{"compound": "O vacancy with added F near the amorphous HfO2/amorphous InGaZn4O7 interface", "system": "2.7 Å into the a-InGaZn4O7 from interface 1", "method": "HISS", "remark": "one site in one model; includes a wider rearrangement of the stack; a lower structure may be missing; not checked against measurements", "energy released on binding a free F atom, with the Fermi level at the valence-band maximum of amorphous InGaZn4O7 [eV]": 1.74, "energy required to remove the F atom to a free atom, with the Fermi level at midgap of amorphous InGaZn4O7 [eV]": 3.44, "fluorine binding energy (positive when bound, relative to the free atom) for E_F at the bottom of the conduction band of amorphous InGaZn4O7 [eV]": 5.13}
{"compound": "one K atom on free-standing monolayer 1H-WS2 with one S vacancy in the upper face", "method": "r2SCAN+rVV10", "remark": "this method missed its lab check", "depth of the deepest binding site below the free-atom energy (positive if bound) [eV]": 2.65, "E_TS (through-sheet penetration, free atom = 0) [eV]": 8.53, "ΔE at the most stable site vs. bulk K [eV]": -1.73, "transition-state energy for passing through the sheet, relative to bulk K [eV]": 9.45, "energy of the lowest-energy site referenced to the adatom on the pristine sheet [eV]": -1.17, "transition-state energy for passing through the sheet, relative to an adatom on the pristine sheet [eV]": 10.01}
{"compound": "HCl adsorbed on hydroxylated MgO(111), with 13.1 bridging OH per nm²", "system": "coverage 1.09 per nm², reacted: split into Cl (unbound) and H (on O), 1 Cl-H bond opened", "method": "RPBE-D3//r2SCAN+rVV10", "remark": "not checked against measurements; other products may be lower", "adsorption energy with surface reaction, referenced to the gas-phase molecule (exothermic negative) [eV]": -1.16}
{"compound": "gas-phase dissociative electron attachment e⁻ + In(MeCp)Me → InMe + MeCp⁻", "method": "r2SCAN-D4//ωB97X-D3(BJ)", "remark": "not checked against measurements", "minimum energy thermochemically required for the reaction at 0 K [eV]": -0.32}
{"compound": "gaseous BBr3(py)⁻", "system": "doublet, anion of: tribromo(pyridine)boron", "method": "ωB97X-D3(BJ)", "min. B-Br distance (centre to ligand) [Å]": 2.019, "largest B–Br separation between centre and ligand [Å]": 2.051, "B–N distance [Å]": 1.505, "smallest bromine–boron–bromine angle [°]": 107, "widest Br–B–Br angle [°]": 108, "θ_min(Br–B–N) [°]": 110}
{"compound": "reaction TaBr5(g) + 9 SiH3Cl(g) → TaSi2(s) + 5/2 SiBr2(g) + 9/2 SiCl2(g) + 27/2 H2(g)", "method": "RPBE//rev-vdW-DF2", "remark": "this method missed its lab check, putting depositions too far uphill", "reaction energy without zero-point or thermal corrections [eV]": 7.80, "reaction free energy at 200 °C with each gas at 1 bar [eV]": 0.83, "reaction free energy at 300 °C with each gas at 1 bar [eV]": -0.46, "reaction free energy at 400 °C with each gas at 1 bar [eV]": -1.76}
{"compound": "monoclinic HfO2", "space_group": "P21/c", "system": "Ni on Hf's site", "method": "r2SCAN with HSE06 band edges", "remark": "less sure for a partly filled d or f shell; the host's gap may be too narrow; this method missed its lab check", "(2−/3−) defect level above the top of the valence band [eV]": 5.07, "(2−/3−) defect level below the bottom of the conduction band [eV]": 0.61}
{"compound": "a-Ga-Zn-O (cation ratio Ga:Zn = 1:5)", "system": "O atom (bonded to 2 Ga and 2 Zn at 1.90 to 2.15 Å), melt-quench model no. 1, without defects", "method": "LAK on r2SCAN geometries", "remark": "such values missed their lab check; a learned potential made the glass; the sign means little, as η is near 1", "¹⁷O quadrupolar coupling constant C_Q [MHz]": 2.64}
{"compound": "the gas-phase ion-pair formation e⁻ + HfCp(NH2) → Hf(NH2)⁺ + Cp⁻ + e⁻", "method": "ωB97M-V//ωB97X-D3(BJ)", "remark": "not checked against measurements; spin-contaminated", "minimum energy thermochemically required for the reaction at 0 K [eV]": 8.78}
{"compound": "a-InGaZnO (In:Ga:Zn = 1:3:2)", "system": "O atom (bonded to 3 In and 1 Zn; 2.60 Å from the defect) at interstitial H (charge +1; as a hydroxyl; nearest metals Ga at 2.3 Å, Zn at 2.7 Å, In at 2.7 Å, Ga at 2.9 Å and In at 2.9 Å)", "method": "r2SCAN meta-GGA", "remark": "such values missed their lab check; a learned potential made the glass; the sign means little, as η is near 1", "¹⁷O quadrupolar coupling constant C_Q [MHz]": -1.90, "EFG tensor asymmetry": 0.94}
{"compound": "gas-phase reaction [In(NHMe)3]2 → 2 In(NHMe)3", "method": "r2SCAN-D4//PBE0-D3(BJ)", "remark": "not checked against measurements", "enthalpy of dissociation at 298 K [kJ/mol]": 197.7}
{"compound": "interstitial O in a stack of orthorhombic Hf0.5Zr0.5O2 between W(001) electrodes", "system": "1.9 Å from the electrode's outer plane at interface 1, 7.5×10¹³ per cm²", "method": "DFT (PBEsol)", "remark": "one site in one model", "defect-to-electrode electron transfer (Bader charge analysis)": -0.82, "Bader charge of the O atom [e]": -1.29}
{"compound": "gas-phase reaction Y(vinyl)Cl2 → YCl2 + vinyl", "method": "a collision-limit estimate on ωB97M(2)//PBE0-D3(BJ)", "remark": "not checked against measurements", "log10 of an upper bound on the high-pressure rate constant in s⁻¹ at 200 °C": -19.0, "log10 of an upper bound on the high-pressure rate constant in s⁻¹ at 300 °C": -12.5, "log10 of an upper bound on the high-pressure rate constant in s⁻¹ at 400 °C": -7.9}
{"compound": "the aqueous cleavage of the Si-N bond of SiH-NH at a corner of the cage Si4(NH)6, whose other corners bear H (a cluster model of silicon nitride) by HF", "system": "3 further explicit waters, etchant at 1 mol/L, associative path", "method": "LC-ωPBE-D3(BJ)/SMD//B3LYP-D4", "remark": "this method missed its lab check; in ωB97M-V/SMD it lies below a neighboring minimum, so is no barrier from that side", "Gibbs energy at 25 °C of the second transition state, where the silicon–nitrogen bond breaks, referenced to infinitely separated reactants [kJ/mol]": -54.3}
{"compound": "beta-Si3N4", "space_group": "P63/m, hexagonal", "system": "As on the N site (As(N)), charge -1, spin 1/2, on the N site with 3 Si at a mean 1.74 Å, about C1 symmetry, nucleus: N with 3 Si at 1.70 to 1.77 Å, 1.77 Å from the atom with the most spin", "method": "HSE06 hybrid DFT", "remark": "this charge is never the stable one", "l = 1 component of the spin population in the atom's PAW sphere [electrons]": 0.020}
{"compound": "gas-phase dissociation Cu(acac)(PH3) → Cu(acac) + PH3", "system": "acac: acetylacetonato", "method": "ωB97M-V//ωB97X-D3(BJ)", "remark": "not checked against measurements", "dissociation energy at 0 K [eV]": 1.30}